HSE06 gives MoW$_2$Al$_6$ in C222, No. 21 (remark: doubtful: it includes the strain energy of another functional's geometry) a formation enthalpy of -0.06 eV/atom.